Computed values

Compound & Space group & Case & Functional & Result \\
\hline
LaNaRb$_{2}$F$_{6}$ (100) surface & I4/m, tetragonal & 6.3 Å thick film & HSE06 & theoretical VBM–CBM gap 7.26 eV \\
(100)-oriented Np$_{2}$Rh$_{2}$In surface & P4/mbm, No. 127 & 3.7 Å thick & HSE06 & near-Fermi-level density of states (DOS, window half-width ≈ 0.2 eV) 0.400 states/eV per atom; spin polarisation near the Fermi level -2.78 % \\